Simulation summary

reaction 10/3 RhAl(s) + [RhCl(CO)2]2(g) → 4/3 Al2O3(s) + 2/3 AlCl3(s) + 16/3 Rh(s) + 4 C(s)
functional: optB88-vdW//rev-vdW-DF2
remark: this method missed its lab check, putting depositions too far uphill
electronic reaction energy: -12.07 eV
reaction free energy with each gas at 1 bar (200 °C): -10.10 eV
reaction free energy with each gas at 1 bar (300 °C): -9.71 eV
reaction free energy with each gas at 1 bar (400 °C): -9.32 eV